Simulation summary

At the DFT-r2SCAN level, substitutional Re on the Ti site in amorphous Ti$_{38}$B$_{25}$N$_{37}$ (arithmetic mean over sites) (remark: not checked against measurements; a learned potential made the glass; the electronic state varies in some hops; sites were chosen for an easy hop of the host's atom) shows a barrier to hop into a neighbouring Ti vacancy of 2.19 eV and an activation energy of the vacancy hop relative to Ti's own (barrier difference less binding) of 1.16 eV.